Simulation summary

With r2SCAN+rVV10 with HSE06 band edges, we obtain for the tetragonal SnO₂ (100)/trirutile MgSb₂O₆ (100) heterojunction a valence band offset (SnO₂ relative to MgSb₂O₆) of 0.167 eV and a conduction band offset (SnO₂ relative to MgSb₂O₆) of -0.252 eV.